Calculated properties

cubic diamond (carbon), molybdenum at a substitutional site, neutral charge state, spin magnetic moment 2 μ_B; PBEsol (partly with r2SCAN force constants) + T-matrix (remark: not checked against measurements; leaves out scattering by the defect's spin or reorientation; from a small supercell, whose images affect the defect strongly); phonon-scattering resonance frequency f_res: 5.1 THz
zinc-blende silicon carbide, substitutional zinc impurity at the silicon site, neutral charge state, spin magnetic moment 2 μ_B; PBEsol (partly with r2SCAN force constants) + T-matrix (remark: not checked against measurements; leaves out scattering by the defect's spin or reorientation; rough, as its spin state depends on the k-points); phonon-scattering resonance frequency f_res: 4.3 THz
silicon, copper at a substitutional site, net charge -1 e; r2SCAN + T-matrix (remark: not checked against measurements; rough, as its electronic state depends on the k-points; sensitive to a small gap between the defect's levels); phonon-scattering resonance frequency f_res: 2.4 THz
corundum (alumina), substitutional indium impurity at the aluminum site, charge-neutral; HSE06 (partly with r2SCAN force constants) + T-matrix (remark: not checked against measurements); phonon-scattering resonance frequency f_res: 4.2 THz